DFT results

CoWTeO6 in P21212
functional: r2SCAN+U+rVV10
mean Bader charge on cobalt atoms: 1.46 e
mean Bader charge on tungsten atoms: 3.01 e
mean Bader charge on tellurium atoms: 2.48 e
mean Bader charge on oxygen atoms: -1.16 e

NaN<sub>2</sub>H<sub>6</sub>Br in C2/c
functional: r2SCAN + SOC
spin splitting ΔE<sub>VB</sub>: 0.00 meV
valence-band spin-splitting coefficient α: 0.00 eV Å
conduction-electron spin splitting: 0.00 meV
k-linear conduction-band spin-splitting coefficient: 0.00 eV Å

Ca<sub>2</sub>Mn(AsO<sub>4</sub>)<sub>2</sub>·2H<sub>2</sub>O in P2<sub>1</sub>/c
functional: r2SCAN+U
nearest-neighbour H–O distance: 0.99 Å
nearest-neighbour As–O distance: 1.67 Å
nearest-neighbour Mn–O distance: 2.14 Å
nearest-neighbour Ca–O distance: 2.37 Å

AlIrRhFe in F-43m
functional: r2SCAN
bulk modulus B: 229 GPa

In<sub>2</sub>PdMg in Cmcm
functional: r2SCAN
imaginary part of the interband dielectric function at 0.5 eV: 50
imaginary part of the interband dielectric function at 0.75 eV: 39
imaginary part of the interband dielectric function at 1 eV: 28
imaginary part of the interband dielectric function at 1.25 eV: 28
imaginary part of the interband dielectric function at 1.5 eV: 26
imaginary part of the interband dielectric function at 2 eV: 27

LiInC<sub>2</sub>O<sub>6</sub> in R-3
functional: HSE06
theoretical E<sub>g</sub> (direct): 6.24 eV
theoretical E<sub>g</sub> (with SOC): 5.41 eV

Ga<sub>3</sub>PdBa<sub>2</sub> in Pmm2
functional: r2SCAN
mean Bader atomic volume of barium: 29.0 Å^3
mean Bader atomic volume of palladium: 29.4 Å^3
mean Bader atomic volume of gallium: 26.9 Å^3

Be2GeSiN4 in I-4
functional: GW (G0W0 from r2SCAN)
theoretical electronic band gap: 5.4 eV

AuSc4Se3 in P2/c
functional: HSE06
theoretical electronic band gap: 0.0 eV

Sc4SbPTe2 in P2/m
functional: r2SCAN
remark: metallic, and in good metals electrons carry most of the heat
B/G: 1.58
longitudinal sound velocity: 5.16 km/s
transverse speed of sound: 3.02 km/s
v<sub>m</sub>: 3.35 km/s
characteristic Debye temperature Θ: 347 K
minimum lattice thermal conductivity κ<sub>min</sub>: 0.75 W/mK

In<sub>3</sub>Zn<sub>5</sub>La<sub>2</sub> in Ibam
functional: r2SCAN
imaginary part of the interband dielectric function at 3 eV: 15
imaginary part of the interband dielectric function at 5 eV: 6.7

ScLaGeO<sub>5</sub> in C2/c
functional: r2SCAN shifted to the HSE06 gap
E<sub>onset</sub> (direct absorption, α = 1/μm): 5.85 eV
theoretical optical absorption onset relative to E<sub>g</sub>: 0.17 eV
E<sub>onset</sub> (direct absorption, α = 10/μm): 6.50 eV
linear absorption coefficient (direct transitions, 589 nm): 0.00 per μm
ideal solar cell efficiency for a 0.5 μm thick absorber with direct absorption only: 0.0 %

Hf3TiRu2 in P4/mmm
functional: r2SCAN
density of states at the Fermi level with spin-orbit coupling: 0.68 per eV per atom
atomisation energy per atom including spin-orbit effects: 6.38 eV atom⁻¹

Pt<sub>3</sub>RhMg<sub>2</sub>Si<sub>4</sub> in P-4m2
functional: r2SCAN
mean Bader charge on magnesium atoms: 1.67 e
mean Bader charge on rhodium atoms: -0.88 e
mean Bader charge on platinum atoms: -2.16 e
mean Bader charge on silicon atoms: 1.01 e

BaPd3Al5 in Cmcm
functional: r2SCAN
λ at the reflectance dip: 420 nm
R at the reflectance dip: 41 %

C<sub>14</sub>H<sub>19</sub>BrO<sub>4</sub> in P2<sub>1</sub>
functional: r2SCAN
r2SCAN E<sub>g</sub> w/o SOC: 3.88 eV

Hf3Ga5 in Cmcm
functional: r2SCAN
partial DOS of Hf 5d states at E<sub>F</sub> per eV and Hf atom: 0.59
partial DOS of Ga 4s states at E<sub>F</sub> per eV and Ga atom: 0.018
partial DOS of Ga 4p states at E<sub>F</sub> per eV and Ga atom: 0.14

Al<sub>5</sub>PdIrSr in Imm2
functional: r2SCAN
magnitude of e²qQ/h at the Pd site: 21.3 MHz
highest pure quadrupole resonance frequency of palladium: 6.35 MHz

Tl<sub>3</sub>Ra in P6<sub>3</sub>/mmc
functional: r2SCAN
small-sphere absorption in water over the 400–700 nm range: 17 μm²/μm³
small-sphere absorption in water over the 700–1350 nm range: 4.0 μm²/μm³

ZnEuBaS<sub>3</sub> in Cmcm
functional: r2SCAN+rVV10
occupation n_5p per Ba atom: 6.0
normalized first moment of the occupied Ba 5p projected density of states about E<sub>F</sub>: -14.45 eV
occupation n_5d per Eu atom: 1.6
occupation n_4f per Eu atom: 6.9
normalized first moment of the occupied Eu 4f projected density of states about E<sub>F</sub>: -0.21 eV
occupation n_3d per Zn atom: 10

BiCoP<sub>2</sub>O<sub>8</sub> in P-3m1
functional: r2SCAN+U
nearest-neighbour P–O distance: 1.52 Å
nearest-neighbour Co–O distance: 1.97 Å
nearest-neighbour Bi–O distance: 2.49 Å

La3In4 in Cmcm
functional: r2SCAN
real part of the dielectric constant at a wavelength of 633 nm: -0.77
imaginary part of the dielectric function at 633 nm: 21

In<sub>2</sub>LuLiF<sub>6</sub> in Fm-3m
functional: r2SCAN
nearest-neighbour Li–F distance: 2.09 Å
nearest-neighbour Lu–F distance: 2.14 Å
nearest-neighbour In–F distance: 2.99 Å

IrAuI<sub>4</sub> in C2/c
functional: r2SCAN+rVV10
energy above hull (E<sub>hull</sub>): 81 meV atom⁻¹
cohesive energy: 2.93 eV atom⁻¹
crystallographic density D<sub>x</sub>: 6.61 g/cc
formation enthalpy with spin-orbit coupling: -0.030 eV atom⁻¹